Relaxed structures from a DFT study of Mg on Si's site next to P on C's site in SiC (P63mc)

They can include metastable forms and reference structures, such as a clean host or a free molecule. Learned potentials proposed many of the starting structures, and made any amorphous part.

A periodic cell (C199MgPSi199, charge +1, net moment 2 μB), relaxed in HSE06:
400
Lattice="15.3638 0 0 -7.6819 13.3055 0 0 0 20.1123" pbc="T T T"
Si -0.001 0 -0.001
Si 3.07 -0.001 -0.001
Si 6.145 0 0
Si 9.218 0 -0.001
Si -1.536 2.662 -0.002
Si 1.534 2.662 0
Si 4.608 2.661 0
Si 7.682 2.661 -0.001
Si 10.754 2.661 -0.001
Si -3.072 5.323 0
Si -0.001 5.323 0
Si 3.071 5.323 0.001
Si 6.146 5.322 -0.001
Si 9.218 5.322 -0.001
Si -4.609 7.984 -0.002
Si -1.536 7.983 0
Si 1.536 7.983 0
Si 4.608 7.984 -0.001
Si -6.146 10.644 -0.001
Si -3.074 10.642 0
Si 0 10.642 0.001
Si 3.073 10.643 -0.001
Si 6.145 10.644 -0.002
C 0 0 1.883
C 3.071 -0.001 1.882
C 6.146 0.001 1.886
C 9.219 0.001 1.886
C 12.293 -0.001 1.88
C -1.535 2.662 1.882
C 1.535 2.662 1.884
C 4.61 2.661 1.886
C 7.682 2.661 1.885
C 10.755 2.661 1.885
C -3.071 5.323 1.883
C 0 5.323 1.885
C 3.072 5.323 1.885
C 6.147 5.322 1.886
C 9.218 5.322 1.885
C -4.608 7.985 1.882
C -1.536 7.983 1.885
C 1.536 7.983 1.885
C 4.609 7.984 1.883
C 7.682 7.986 1.88
C -6.146 10.645 1.883
C -3.073 10.643 1.884
C 0 10.643 1.885
C 3.073 10.644 1.883
C 6.146 10.645 1.883
Si 0 1.774 2.51
Si 3.07 1.773 2.506
Si 6.148 1.776 2.512
Si 9.217 1.776 2.512
Si 12.295 1.772 2.505
Si -1.536 4.436 2.512
Si 1.536 4.436 2.512
Si 4.608 4.437 2.509
Si 7.683 4.433 2.512
Si 10.757 4.437 2.509
Si -3.072 7.097 2.512
Si 0 7.097 2.513
Si 3.073 7.097 2.512
Si 6.146 7.1 2.506
Si 9.219 7.101 2.505
Si -4.61 9.758 2.51
Si -1.536 9.757 2.512
Si 1.537 9.757 2.512
Si 4.61 9.758 2.51
Si 7.682 9.759 2.51
Si -6.146 12.418 2.511
Si -3.075 12.417 2.506
Si 0.001 12.416 2.509
Si 3.077 12.417 2.506
Si 6.147 12.418 2.51
C 0.002 1.773 4.401
C 3.069 1.771 4.396
C 6.15 1.777 4.411
C 9.218 1.776 4.411
C 12.3 1.77 4.392
C -1.535 4.435 4.404
C 1.537 4.435 4.404
C 4.609 4.437 4.4
C 7.684 4.434 4.411
C 10.758 4.437 4.398
C -3.072 7.098 4.404
C 0.001 7.097 4.405
C 3.074 7.098 4.404
C 6.147 7.104 4.395
C 9.219 7.106 4.392
C -4.609 9.76 4.401
C -1.536 9.758 4.404
C 1.538 9.758 4.404
C 4.612 9.759 4.401
C 7.683 9.76 4.402
C -6.146 12.418 4.403
C -3.078 12.417 4.396
C 0.001 12.418 4.4
C 3.08 12.416 4.395
C 6.148 12.418 4.402
Si 0.001 0 5.023
Si 12.297 0 5.019
Si -1.533 2.661 5.02
Si 1.534 2.661 5.02
Si 4.6 2.659 5.004
Si 7.685 2.663 5.038
Si 10.77 2.659 5.007
Si -3.071 5.324 5.024
Si 0 5.323 5.024
Si 3.072 5.324 5.022
Si 6.145 5.334 5.004
Si 9.224 5.337 5.007
Si -4.608 7.987 5.02
Si -1.536 7.983 5.024
Si 1.537 7.984 5.024
Si 4.61 7.987 5.019
Si 7.685 7.989 5.019
Si -6.145 10.645 5.023
Si -3.074 10.643 5.02
Si 0.001 10.643 5.022
Si 3.077 10.644 5.019
Si 6.148 10.646 5.023
Si -4.612 13.304 5.02
Si -1.543 13.299 5.004
Si 1.547 13.299 5.004
C 0.002 -0.001 6.91
C 3.071 -0.001 6.91
C -1.527 2.659 6.906
C 1.534 2.659 6.907
C 4.587 2.653 6.889
C 10.785 2.652 6.878
C -3.07 5.324 6.911
C 0.002 5.323 6.911
C 3.073 5.324 6.911
C 6.143 5.349 6.887
C 9.225 5.354 6.878
C -4.606 7.992 6.906
C -1.535 7.985 6.911
C 1.538 7.984 6.911
C 4.611 7.99 6.906
C 7.684 7.989 6.908
C -6.145 10.647 6.91
C -3.076 10.643 6.907
C 0.001 10.644 6.911
C 3.079 10.643 6.906
C 6.148 10.646 6.91
C -1.554 13.29 6.889
C 1.558 13.291 6.887
C 4.615 13.304 6.908
C 7.691 2.666 6.983
Si 7.686 0.814 7.471
Si 1.534 0.887 7.538
Si 4.603 0.884 7.532
Si 10.765 0.889 7.529
Si 13.832 0.888 7.538
Si 0.002 3.549 7.536
Si 12.309 3.549 7.54
Si 3.058 3.55 7.535
Si 6.084 3.588 7.471
Si 9.318 3.606 7.514
Si -1.534 6.211 7.54
Si 1.535 6.211 7.539
Si 4.602 6.224 7.533
Si 7.689 6.218 7.529
Si 10.764 6.225 7.54
Si -3.071 8.872 7.536
Si 0.001 8.868 7.539
Si 3.074 8.871 7.535
Si 6.148 8.875 7.538
Si 9.222 8.874 7.538
Si -4.61 11.53 7.538
Si -1.542 11.518 7.535
Si 1.545 11.518 7.533
Si 4.614 11.532 7.538
Si 7.683 11.532 7.539
C 7.679 0.572 9.342
C 5.871 3.704 9.342
C 9.449 3.682 9.326
C 1.534 0.886 9.433
C 4.606 0.885 9.434
C 10.761 0.891 9.427
C 13.834 0.887 9.432
Mg 7.704 2.674 9.426
C 12.344 3.548 9.431
C 0.009 3.552 9.428
C 3.04 3.552 9.43
C -1.529 6.213 9.431
C 1.535 6.213 9.432
C 4.589 6.24 9.428
C 7.689 6.213 9.427
C 10.781 6.256 9.431
C -3.065 8.876 9.428
C 0.002 8.868 9.432
C 3.072 8.87 9.428
C 6.148 8.875 9.432
C 9.221 8.876 9.432
C -4.611 11.531 9.433
C -1.55 11.501 9.43
C 1.553 11.499 9.428
C 4.614 11.532 9.432
C 7.683 11.532 9.433
Si 10.792 2.684 10.033
Si -3.065 5.327 10.048
Si 9.256 5.343 10.033
Si 12.301 0.001 10.053
Si 4.547 2.646 10.077
Si -1.514 2.66 10.055
Si 1.518 2.656 10.058
Si 0.001 5.324 10.053
Si 3.065 5.329 10.055
Si 6.134 5.387 10.068
Si -4.599 8.003 10.055
Si -1.534 7.983 10.053
Si 1.537 7.984 10.054
Si 4.607 8.005 10.057
Si 7.687 7.992 10.053
Si -3.087 10.631 10.058
Si 0.002 10.635 10.055
Si 3.091 10.632 10.057
Si 6.15 10.647 10.055
Si 9.215 10.646 10.056
Si -4.622 13.298 10.059
Si -1.581 13.26 10.077
Si 1.587 13.263 10.068
Si 7.681 13.302 10.056
P 7.642 2.638 11.78
C 15.362 -0.001 11.943
C -1.52 2.662 11.941
C 1.515 2.661 11.943
C 10.805 2.663 11.935
C -3.07 5.324 11.939
C -0.001 5.324 11.94
C 3.068 5.324 11.942
C 6.114 5.372 11.949
C 9.245 5.365 11.935
C -4.601 7.997 11.941
C -1.535 7.982 11.94
C 1.535 7.982 11.94
C 4.599 7.998 11.941
C 7.682 7.99 11.942
C -3.083 10.626 11.943
C -0.001 10.64 11.942
C 3.08 10.629 11.941
C 6.146 10.645 11.942
C 9.217 10.644 11.943
C -4.619 13.3 11.947
C 1.564 13.254 11.949
C 4.614 13.302 11.942
C 4.543 2.658 11.957
C -1.573 13.25 11.957
Si 9.388 1.677 12.617
Si -0.005 1.771 12.577
Si 3.021 1.768 12.585
Si 12.326 1.774 12.571
Si -1.535 4.436 12.57
Si 1.529 4.436 12.573
Si 4.594 4.442 12.585
Si 10.763 4.44 12.575
Si 7.683 4.631 12.617
Si -3.071 7.098 12.57
Si -0.001 7.096 12.57
Si 3.068 7.1 12.573
Si 6.128 7.136 12.58
Si 9.235 7.126 12.571
Si -4.614 9.755 12.577
Si -1.539 9.75 12.573
Si 1.537 9.752 12.573
Si 4.611 9.759 12.577
Si 7.681 9.762 12.573
Si -6.155 12.413 12.575
Si -3.104 12.377 12.585
Si -0.002 12.402 12.585
Si 3.098 12.384 12.58
Si 6.149 12.416 12.573
Si 5.954 1.664 12.653
C -0.003 1.772 14.467
C 3.059 1.77 14.473
C 6.112 1.755 14.505
C 9.236 1.761 14.48
C 12.296 1.772 14.464
C -1.537 4.435 14.462
C 1.534 4.434 14.464
C 4.607 4.433 14.472
C 10.753 4.434 14.466
C 7.679 4.457 14.48
C -3.074 7.096 14.462
C -0.001 7.096 14.462
C 3.072 7.096 14.464
C 6.141 7.103 14.468
C 9.219 7.101 14.464
C -4.613 9.756 14.467
C -1.539 9.756 14.464
C 1.536 9.757 14.464
C 4.609 9.757 14.466
C 7.68 9.758 14.464
C -6.15 12.416 14.466
C -3.083 12.409 14.473
C -0.003 12.418 14.472
C 3.077 12.412 14.468
C 6.145 12.417 14.464
Si -1.535 2.662 15.089
Si 1.527 2.662 15.093
Si 4.585 2.662 15.111
Si 7.677 2.659 15.067
Si 10.768 2.664 15.099
Si -3.071 5.323 15.086
Si -0.002 5.323 15.086
Si 3.067 5.324 15.09
Si 6.134 5.333 15.101
Si 9.227 5.333 15.099
Si -4.608 7.984 15.089
Si -1.537 7.981 15.086
Si 1.534 7.982 15.086
Si 4.604 7.986 15.091
Si 7.682 7.987 15.089
Si -3.077 10.636 15.093
Si -0.002 10.638 15.09
Si 3.073 10.639 15.091
Si 6.145 10.644 15.088
Si 9.216 10.643 15.089
Si -4.618 13.3 15.094
Si -1.548 13.285 15.111
Si 1.54 13.29 15.101
Si 4.612 13.304 15.089
Si 7.679 13.304 15.089
C 12.291 -0.001 16.972
C 15.362 -0.001 16.972
C -1.538 2.662 16.972
C 1.533 2.662 16.975
C 4.601 2.662 16.985
C 7.68 2.66 16.957
C 10.756 2.661 16.977
C -3.073 5.322 16.971
C -0.001 5.322 16.97
C 3.07 5.322 16.973
C 6.142 5.324 16.978
C 9.219 5.324 16.977
C -4.609 7.982 16.972
C -1.537 7.982 16.97
C 1.535 7.983 16.97
C 4.607 7.983 16.974
C 7.681 7.983 16.972
C -3.074 10.641 16.975
C -0.001 10.642 16.973
C 3.071 10.643 16.974
C 6.145 10.644 16.971
C 9.217 10.644 16.972
C -4.612 13.304 16.976
C -1.54 13.298 16.985
C 1.536 13.301 16.978
Si 1.533 0.887 17.603
Si 4.604 0.884 17.608
Si 7.68 0.886 17.6
Si 10.756 0.886 17.603
Si 13.827 0.887 17.601
Si -0.003 3.55 17.602
Si 6.144 3.548 17.6
Si 9.217 3.547 17.598
Si 12.292 3.55 17.604
Si 3.066 3.551 17.608
Si -1.537 6.209 17.6
Si 1.533 6.21 17.601
Si 4.605 6.211 17.605
Si 7.681 6.211 17.603
Si 10.757 6.21 17.604
Si -3.073 8.868 17.602
Si -0.001 8.868 17.601
Si 3.07 8.869 17.602
Si 6.144 8.871 17.6
Si 9.218 8.87 17.601
Si -4.611 11.529 17.603
Si -1.538 11.525 17.608
Si 1.535 11.527 17.605
Si 4.609 11.53 17.6
Si 7.681 11.531 17.601
C 1.535 0.887 19.492
C 4.608 0.886 19.495
C 7.681 0.888 19.49
C 10.755 0.887 19.491
C 13.827 0.887 19.49
C -0.001 3.549 19.491
C 3.071 3.549 19.496
C 6.146 3.547 19.49
C 9.216 3.547 19.489
C 12.291 3.549 19.492
C -1.537 6.209 19.49
C 1.535 6.21 19.491
C 4.608 6.209 19.494
C 7.681 6.21 19.491
C 10.755 6.209 19.492
C -3.072 8.869 19.491
C 0 8.869 19.491
C 3.071 8.87 19.491
C 6.144 8.87 19.49
C 9.218 8.87 19.49
C -4.61 11.53 19.492
C -1.537 11.529 19.496
C 1.535 11.531 19.494
C 4.609 11.531 19.49
C 7.681 11.531 19.49
Si 12.292 -0.001 20.109
Si 7.681 7.985 20.109

A periodic cell (C199MgPSi199, net moment 1 μB), relaxed in HSE06:
400
Lattice="15.3638 0 0 -7.6819 13.3055 0 0 0 20.1123" pbc="T T T"
Si 0 0 0
Si 3.073 0 -0.001
Si 6.145 0 0
Si 9.22 0.001 0
Si 12.289 0.001 0
Si -1.538 2.662 0.001
Si 1.536 2.661 -0.001
Si 4.609 2.661 -0.001
Si 7.683 2.662 0.001
Si 10.754 2.662 0
Si -3.073 5.321 0
Si -0.001 5.322 -0.001
Si 6.146 5.322 -0.001
Si 9.218 5.321 0
Si -1.536 7.981 0
Si 1.536 7.983 -0.002
Si 4.609 7.983 -0.002
Si 7.681 7.981 0
Si 10.754 7.981 0.002
Si -6.146 10.644 0
Si -3.073 10.644 0
Si 0.001 10.643 -0.002
Si 3.072 10.644 -0.001
Si 6.144 10.643 -0.002
C 0 0 1.884
C 3.073 0.001 1.883
C 6.145 0 1.884
C 9.22 0.001 1.882
C 12.289 0.001 1.882
C -1.538 2.663 1.884
C 1.537 2.662 1.884
C 4.608 2.662 1.884
C 7.683 2.663 1.884
C 10.754 2.662 1.885
C -3.073 5.322 1.885
C -0.002 5.323 1.882
C 3.072 5.325 1.879
C 6.147 5.323 1.882
C 9.218 5.323 1.885
C -4.609 7.982 1.886
C -1.536 7.982 1.883
C 1.536 7.984 1.882
C 4.609 7.984 1.882
C 7.681 7.982 1.883
C -6.146 10.645 1.885
C -3.073 10.645 1.885
C 0.002 10.643 1.88
C 3.072 10.644 1.883
C 6.143 10.643 1.88
Si -0.002 1.776 2.511
Si 3.072 1.773 2.514
Si 6.147 1.776 2.511
Si 9.218 1.775 2.514
Si 12.29 1.775 2.514
Si -1.537 4.436 2.514
Si 1.536 4.439 2.507
Si 4.609 4.439 2.507
Si 7.682 4.436 2.514
Si 10.754 4.435 2.514
Si -3.073 7.096 2.514
Si 0.001 7.097 2.511
Si 3.072 7.097 2.511
Si 6.144 7.097 2.511
Si 9.218 7.096 2.514
Si -4.609 9.756 2.51
Si -1.534 9.757 2.508
Si 1.537 9.757 2.511
Si 4.608 9.757 2.511
Si 7.679 9.757 2.508
Si -6.144 12.421 2.514
Si -3.075 12.421 2.514
Si 0.003 12.417 2.507
Si 3.072 12.418 2.512
Si 6.142 12.417 2.507
C -0.002 1.776 4.398
C 3.073 1.774 4.408
C 6.147 1.776 4.398
C 9.218 1.775 4.404
C 12.29 1.775 4.404
C -1.537 4.437 4.404
C 1.536 4.444 4.392
C 4.609 4.444 4.392
C 7.682 4.437 4.404
C 10.754 4.436 4.405
C -3.073 7.098 4.405
C 0.001 7.099 4.401
C 3.072 7.099 4.401
C 6.144 7.099 4.401
C 9.218 7.098 4.405
C -4.609 9.758 4.4
C -1.531 9.756 4.396
C 1.538 9.757 4.402
C 4.607 9.757 4.402
C 7.676 9.756 4.396
C -6.144 12.422 4.408
C -3.075 12.422 4.408
C 0.007 12.415 4.392
C 3.072 12.418 4.401
C 6.138 12.415 4.392
Si 3.073 0.005 5.048
Si 9.22 -0.001 5.023
Si 12.289 -0.001 5.023
Si -1.537 2.662 5.027
Si 1.534 2.673 5.011
Si 4.611 2.673 5.011
Si 7.682 2.662 5.027
Si 10.754 2.662 5.027
Si -3.073 5.323 5.026
Si 0 5.325 5.023
Si 3.072 5.326 5.021
Si 6.145 5.325 5.023
Si 9.218 5.323 5.026
Si -4.609 7.984 5.024
Si -1.534 7.984 5.022
Si 1.537 7.985 5.024
Si 4.608 7.985 5.024
Si 7.679 7.984 5.022
Si -3.065 10.642 5.007
Si 0.004 10.645 5.022
Si 3.073 10.645 5.024
Si 6.141 10.645 5.022
Si 9.21 10.642 5.007
Si -1.525 13.303 5.01
Si 7.67 13.303 5.01
C 9.224 -0.001 6.907
C 12.285 -0.001 6.907
C -1.538 2.663 6.913
C 1.532 2.689 6.879
C 4.613 2.689 6.879
C 7.683 2.663 6.913
C 10.754 2.663 6.912
C -3.073 5.325 6.912
C -0.002 5.33 6.907
C 3.072 5.328 6.907
C 6.147 5.33 6.906
C 9.218 5.324 6.912
C -4.609 7.985 6.912
C -1.533 7.984 6.907
C 1.537 7.985 6.91
C 4.608 7.985 6.91
C 7.678 7.984 6.907
C -3.055 10.633 6.888
C 0.004 10.644 6.909
C 3.073 10.644 6.91
C 6.141 10.644 6.909
C 9.2 10.633 6.888
C -1.51 13.297 6.88
C 7.655 13.297 6.88
C 3.073 0.012 6.968
Si 1.455 0.934 7.519
Si 4.69 0.934 7.519
Si 7.694 0.887 7.544
Si 10.754 0.887 7.539
Si 13.815 0.887 7.544
Si 9.218 3.55 7.541
Si 12.29 3.55 7.541
Si -0.004 3.56 7.542
Si 3.072 3.55 7.53
Si 6.149 3.56 7.542
Si -1.536 6.212 7.537
Si 1.536 6.212 7.539
Si 4.609 6.212 7.539
Si 7.681 6.212 7.537
Si 10.754 6.209 7.541
Si -3.067 8.864 7.536
Si 0.003 8.871 7.539
Si 3.072 8.871 7.54
Si 6.142 8.871 7.539
Si 9.212 8.864 7.536
Si -4.61 11.479 7.474
Si -1.529 11.536 7.531
Si 1.539 11.533 7.539
Si 4.606 11.533 7.539
Si 7.674 11.536 7.531
C 1.304 1.013 9.329
C 4.841 1.013 9.329
C -4.609 11.222 9.34
C 7.734 0.885 9.435
C 10.755 0.891 9.43
C 13.775 0.885 9.435
C 3.073 3.548 9.425
C -0.023 3.593 9.432
C 6.168 3.593 9.432
C 9.223 3.554 9.433
C 12.286 3.554 9.433
C -1.542 6.217 9.429
C 1.536 6.214 9.432
C 4.609 6.214 9.432
C 7.687 6.217 9.429
C 10.755 6.21 9.433
C -3.058 8.846 9.431
C 9.203 8.845 9.43
C 0.004 8.872 9.433
C 3.073 8.871 9.433
C 6.141 8.871 9.433
C -1.528 11.537 9.429
C 1.542 11.531 9.433
C 4.603 11.531 9.433
C 7.673 11.537 9.429
Mg 3.073 0.038 9.482
Si 6.179 0.026 10.034
Si 15.33 0.026 10.034
Si 1.506 2.675 10.028
Si 4.639 2.675 10.028
Si 7.686 2.664 10.047
Si 13.823 2.664 10.047
Si 3.073 5.319 10.048
Si 9.239 0.002 10.054
Si 12.271 0.002 10.054
Si 10.755 2.663 10.051
Si -3.073 5.324 10.052
Si -0.008 5.34 10.053
Si 6.153 5.34 10.053
Si 9.219 5.324 10.052
Si -1.523 7.974 10.056
Si 1.54 7.984 10.054
Si 4.605 7.984 10.054
Si 7.668 7.974 10.056
Si 10.754 7.979 10.055
Si -3.025 10.612 10.071
Si 0.008 10.646 10.054
Si 3.073 10.642 10.054
Si 6.137 10.646 10.054
Si 9.17 10.611 10.071
P -4.609 13.266 11.814
C 6.203 0 11.942
C 9.238 0 11.943
C 12.271 0 11.943
C 15.306 0 11.942
C 1.508 2.702 11.935
C 4.638 2.702 11.935
C 7.685 2.662 11.94
C 10.755 2.663 11.94
C 13.824 2.662 11.94
C -0.009 5.336 11.941
C 3.073 5.326 11.94
C 6.154 5.336 11.941
C 9.219 5.322 11.94
C 12.29 5.322 11.94
C -1.527 7.966 11.943
C 1.537 7.982 11.942
C 4.608 7.982 11.942
C 7.672 7.966 11.943
C 10.755 7.98 11.943
C 0.008 10.64 11.945
C 3.073 10.643 11.943
C 6.137 10.64 11.945
C -3.039 10.591 11.955
C 9.184 10.591 11.955
Si -0.008 1.776 12.574
Si 6.153 1.776 12.574
Si 9.222 1.775 12.569
Si 12.287 1.775 12.569
Si 3.073 1.961 12.611
Si -1.538 4.436 12.568
Si 7.684 4.436 12.568
Si 10.755 4.434 12.568
Si 1.52 4.461 12.567
Si 4.626 4.461 12.567
Si -3.071 7.091 12.571
Si 0.004 7.093 12.575
Si 3.073 7.097 12.569
Si 6.141 7.094 12.575
Si 9.216 7.091 12.571
Si -4.609 9.745 12.584
Si -1.509 9.721 12.58
Si 7.654 9.72 12.58
Si 1.542 9.753 12.572
Si 4.603 9.753 12.572
Si -6.328 12.317 12.643
Si -2.891 12.318 12.643
Si 0.039 12.419 12.571
Si 3.073 12.416 12.576
Si 6.106 12.419 12.572
C 0 1.771 14.469
C 3.073 1.797 14.482
C 6.146 1.771 14.469
C 9.219 1.773 14.463
C 12.29 1.773 14.463
C -1.537 4.434 14.462
C 1.534 4.439 14.463
C 4.612 4.439 14.463
C 7.682 4.434 14.462
C 10.755 4.435 14.461
C -3.072 7.095 14.464
C 0.002 7.095 14.466
C 3.073 7.096 14.462
C 6.144 7.095 14.466
C 9.217 7.095 14.464
C -1.529 9.748 14.471
C 7.674 9.748 14.471
C -4.609 9.758 14.474
C 1.539 9.754 14.464
C 4.606 9.754 14.464
C -6.177 12.399 14.504
C -3.041 12.399 14.504
C 0.01 12.415 14.467
C 3.073 12.415 14.468
C 6.135 12.415 14.467
Si 6.165 0.001 15.106
Si 9.223 0 15.088
Si 12.286 0 15.089
Si 15.344 0.001 15.106
Si 1.527 2.67 15.097
Si 4.618 2.67 15.097
Si 7.684 2.661 15.085
Si 10.754 2.661 15.083
Si 13.825 2.661 15.085
Si -0.002 5.322 15.087
Si 3.073 5.323 15.084
Si 6.147 5.322 15.087
Si 9.219 5.32 15.084
Si 12.29 5.32 15.084
Si -1.534 7.976 15.09
Si 1.538 7.981 15.086
Si 4.607 7.981 15.086
Si 7.679 7.976 15.09
Si 10.754 7.978 15.088
Si -3.064 10.626 15.108
Si 0.006 10.641 15.089
Si 3.073 10.642 15.087
Si 6.139 10.641 15.089
Si 9.209 10.626 15.108
Si -4.609 13.301 15.064
C 6.152 0.001 16.983
C 9.219 0 16.973
C 12.29 0 16.974
C 15.357 0.001 16.983
C 1.533 2.662 16.977
C 4.612 2.662 16.977
C 7.683 2.661 16.972
C 10.754 2.661 16.97
C 13.826 2.661 16.972
C -3.073 5.321 16.97
C -0.001 5.321 16.972
C 3.073 5.321 16.97
C 6.146 5.321 16.972
C 9.218 5.321 16.97
C -1.537 7.98 16.974
C 1.537 7.982 16.971
C 4.608 7.982 16.971
C 7.682 7.98 16.974
C 10.754 7.98 16.974
C -3.071 10.636 16.984
C 0.001 10.643 16.973
C 3.073 10.643 16.972
C 6.144 10.643 16.973
C 9.216 10.636 16.984
C -4.609 13.304 16.958
Si 1.536 0.886 17.599
Si 4.609 0.886 17.599
Si 7.686 0.889 17.606
Si 10.754 0.888 17.601
Si 13.823 0.889 17.606
Si -0.003 3.548 17.603
Si 3.073 3.549 17.601
Si 6.148 3.548 17.603
Si 9.219 3.548 17.6
Si 12.29 3.548 17.599
Si -1.537 6.206 17.601
Si 1.536 6.208 17.599
Si 4.609 6.208 17.599
Si 7.682 6.206 17.601
Si 10.754 6.206 17.6
Si -3.073 8.864 17.607
Si 0.001 8.868 17.6
Si 3.073 8.869 17.6
Si 6.145 8.868 17.6
Si 9.218 8.864 17.607
Si -4.609 11.53 17.6
Si -1.534 11.529 17.605
Si 1.538 11.531 17.601
Si 4.608 11.531 17.601
Si 7.679 11.529 17.605
C 1.537 0.886 19.489
C 4.608 0.886 19.489
C 7.683 0.888 19.494
C 10.754 0.888 19.49
C 13.826 0.888 19.494
C -0.001 3.548 19.492
C 3.073 3.548 19.49
C 6.146 3.548 19.492
C 9.219 3.548 19.49
C 12.29 3.548 19.49
C -1.538 6.208 19.49
C 1.535 6.209 19.489
C 4.61 6.209 19.489
C 7.683 6.208 19.49
C 10.754 6.208 19.491
C -3.073 8.868 19.495
C 0 8.869 19.49
C 3.073 8.87 19.49
C 6.145 8.869 19.49
C 9.218 8.868 19.495
C -4.609 11.532 19.491
C -1.536 11.53 19.493
C 1.537 11.532 19.49
C 4.608 11.532 19.49
C 7.681 11.53 19.493
Si 3.073 5.323 20.109
